DLPNO-CCSD(T)/CBS//B3LYP-D4 plus ωB97M-V/SMD solvation gives the aqueous oxidation of the Si-Si bond of SiF3-SiH2CH3 (a cluster model of carbon-doped silicon) by HO2⁻ (3 further explicit waters, etchant at 1 mol/L, multistep oxidation) (remark: this method missed its lab check; the change with temperature is unreliable; another path, with a much lower barrier, may be taken instead) a base-10 logarithm of the per-bond Eyring rate in s⁻¹ at 80 °C and an etchant concentration of 1 mol L⁻¹ of 8.5.
r2SCAN-D4/SMD//B3LYP-D4 gives the aqueous-phase hydrolysis of the Si-O linkage by H3O⁺ in the SiF3-OSiH3 cluster representing SiO2 (6 further explicit waters, etchant at 1 mol/L, associative path) (remark: this method missed its lab check; the change with temperature is unreliable; rough, as its top isn't a saddle; probably too high, as the hydronium must stay beside the bond) a base-10 logarithm of the per-bond Eyring rate in s⁻¹ at 80 °C and an etchant concentration of 1 mol L⁻¹ of 5.9 and a base-10 logarithm of the per-bond Eyring rate in s⁻¹ at 160 °C and an etchant concentration of 1 mol L⁻¹ of 5.4.
DLPNO-CCSD(T)/CBS//B3LYP-D4 plus ωB97M-V/SMD solvation gives Si–H bond breaking in the silicon cluster model Si(SiH3)(OH)2–H by the HF2⁻ anion and NH4⁺ cation in aqueous solution (3 further explicit waters, etchant at 1 mol/L, its parts already together, associative path) (remark: this method missed its lab check; the change with temperature is unreliable) a log10 of the Eyring rate constant per bond (s⁻¹) at 80 °C and 1 M preassociated etchant of 0.3.
r2SCAN-D4/SMD//B3LYP-D4 gives the aqueous cleavage of the Sn-O bond of Sn(OH)3-OZn(OH)(H2O)2 (a cluster model of an oxide of In, Ga, Zn or Sn, such as IGZO or ITO) by acid hydrolysis with H3O⁺ (3 further explicit waters, etchant at 1 mol/L, hydrolysis) (remark: this method missed its lab check; the change with temperature is unreliable; the metal has fewer neighbors than in many solids, so may react far more easily than its film; the metal may hold too few waters; ωB97M-V's barriers on metals are below measured ones; forms with a further bridge, which can be much lower, were left out) a base-10 logarithm of the per-bond Eyring rate in s⁻¹ at 80 °C and an etchant concentration of 1 mol L⁻¹ of 6.3 and a base-10 logarithm of the per-bond Eyring rate in s⁻¹ at 160 °C and an etchant concentration of 1 mol L⁻¹ of 7.3.
LC-ωPBE-D3(BJ)/SMD//B3LYP-D4 predicts that the aqueous cleavage of the Si-C bond of SiF3-CH3 (a cluster model of a low-k organosilicate) by water (1 further explicit water, in pure water, associative path) (remark: this method missed its lab check; the change with temperature is unreliable) has a log10 of the Eyring rate constant per bond (s⁻¹) in pure water at 80 °C of -12.2 and a log10 of the Eyring rate constant per bond (s⁻¹) in pure water at 160 °C of -9.0.
PBE0-D3(BJ)/SMD//B3LYP-D4 gives Si–F bond cleavage in Si(OH)3-F by H2O in aqueous solution (no further explicit waters, etchant at 1 mol/L, associative path) (remark: this method missed its lab check; the change with temperature is unreliable) a log10 of the Eyring rate constant per bond (s⁻¹) in pure water at 80 °C of -7.3 and a log10 of the Eyring rate constant per bond (s⁻¹) in pure water at 160 °C of -4.6.
LC-ωPBE-D3(BJ)/SMD//B3LYP-D4 predicts that the aqueous cleavage of the Si-O bond of Si(OSiH3)(OH)2-OSiH3 (a cluster model of SiO2) by F⁻ (1 further explicit water, etchant at 1 mol/L, associative path) (remark: this method missed its lab check; the change with temperature is unreliable; with so few waters the barrier may be far off) has a base-10 logarithm of the per-bond Eyring rate in s⁻¹ at 80 °C and an etchant concentration of 1 mol L⁻¹ of 4.7.
LC-ωPBE-D3(BJ)/SMD//B3LYP-D4 gives the NH3-aided aqueous reaction of water with the SiCN model cluster Si(CH3)2(NH2)-NHSiH3 that breaks the Si–N bond (3 further explicit waters, etchant at 1 mol/L, associative path) (remark: this method missed its lab check; the change with temperature is unreliable; ωB97M-V's Si-N barriers are far below those from measured etch rates) a base-10 logarithm of the per-bond Eyring rate in s⁻¹ at 80 °C and an etchant concentration of 1 mol L⁻¹ of -1.1.
LC-ωPBE-D3(BJ)/SMD//B3LYP-D4 predicts that Si-Si bond cleavage in SiH2(OH)-SiH3 (a cluster model of silicon) by NH2O⁻ in aqueous solution (3 further explicit waters, etchant at 1 mol/L, associative path) (remark: this method missed its lab check; the change with temperature is unreliable) has a base-10 logarithm of the per-bond Eyring rate in s⁻¹ at 80 °C and an etchant concentration of 1 mol L⁻¹ of 6.3.
ωB97M-V/C-PCM//B3LYP-D4 gives the attack of H3PO4(aq) that breaks the Si–N bond of SiF3-NHSiH3 (a cluster representing silicon nitride) (4 further explicit waters, etchant at 1 mol/L, associative path) (remark: this method missed its lab check; the change with temperature is unreliable; another path, with a much lower barrier, may be taken instead; ωB97M-V's Si-N barriers are far below those from measured etch rates) a base-10 logarithm of the per-bond Eyring rate in s⁻¹ at 80 °C and an etchant concentration of 1 mol L⁻¹ of 5.2 and a base-10 logarithm of the per-bond Eyring rate in s⁻¹ at 160 °C and an etchant concentration of 1 mol L⁻¹ of 6.5.
r2SCAN-D4/SMD//B3LYP-D4 predicts that aqueous In-N scission with the HF/H3O⁺ pair as the etchant (InF2(H2O)-NHIn(OH)2(H2O) cluster for InN) (3 further explicit waters, etchant at 1 mol/L, its parts already together, a path on which the metal first binds the new group) (remark: this method missed its lab check; the change with temperature is unreliable; the metal has fewer neighbors than in many solids, so may react far more easily than its film; the metal may hold too few waters; ωB97M-V's barriers on metals are below measured ones; forms with a further bridge, which can be much lower, were left out) has a log10 of the Eyring rate constant per bond (s⁻¹) at 80 °C and 1 M preassociated etchant of 1.1.
ωB97M-V/C-PCM//B3LYP-D4 predicts that the oxidation of the Si–Sn bond in the SiGeSn cluster model SiH3-SnH3 by HO2⁻ in water (3 further explicit waters, etchant at 1 mol/L, multistep oxidation) (remark: this method missed its lab check; the change with temperature is unreliable) has a base-10 logarithm of the per-bond Eyring rate in s⁻¹ at 80 °C and an etchant concentration of 1 mol L⁻¹ of 7.3.
PBE0-D3(BJ)/SMD//B3LYP-D4 gives HF2⁻-mediated Si–N bond breaking in the Si(NHSiH3)(OH)2-NHSiH3 cluster model of silicon nitride in water (3 further explicit waters, etchant at 1 mol/L, associative path) (remark: this method missed its lab check; ωB97M-V's Si-N barriers are far below those from measured etch rates) a base-10 logarithm of the per-bond Eyring rate in s⁻¹ at 25 °C and an etchant concentration of 1 mol L⁻¹ of 2.9.
ωB97M-V/C-PCM//B3LYP-D4 predicts that the reaction of the HF2⁻ anion with Sn(OH)3–OSn(OH)3 (model compound for SnO2) that cleaves the Sn–O linkage in water (no further explicit waters, etchant at 1 mol/L, a path on which the metal first binds the new group) (remark: this method missed its lab check; the change with temperature is unreliable; the metal has fewer neighbors than in many solids, so may react far more easily than its film; the metal may hold too few waters; with so few waters the barrier may be far off; ωB97M-V's barriers on metals are below measured ones; forms with a further bridge, which can be much lower, were left out) has a base-10 logarithm of the per-bond Eyring rate in s⁻¹ at 80 °C and an etchant concentration of 1 mol L⁻¹ of 5.4.
r2SCAN-D4/SMD//B3LYP-D4 gives Si-H bond oxidation of an edge Si(OH)-H on an H-terminated ten-silicon cage cluster representing Si(100), by aqueous H2O2 with HF (3 further explicit waters, etchant at 1 mol/L, its parts already together, multistep oxidation) (remark: this method missed its lab check; the change with temperature is unreliable) a log10 of the Eyring rate constant per bond (s⁻¹) at 80 °C and 1 M preassociated etchant of 1.7.
PBE0-D3(BJ)/SMD//B3LYP-D4 gives Ge–O bond cleavage in Ge(OH)3-OSiH3 (a cluster model of SiGe oxide) by H3PO4 in aqueous solution (1 further explicit water, etchant at 1 mol/L, associative path) (remark: this method missed its lab check; the change with temperature is unreliable) a base-10 logarithm of the per-bond Eyring rate in s⁻¹ at 80 °C and an etchant concentration of 1 mol L⁻¹ of 5.4 and a base-10 logarithm of the per-bond Eyring rate in s⁻¹ at 160 °C and an etchant concentration of 1 mol L⁻¹ of 4.7.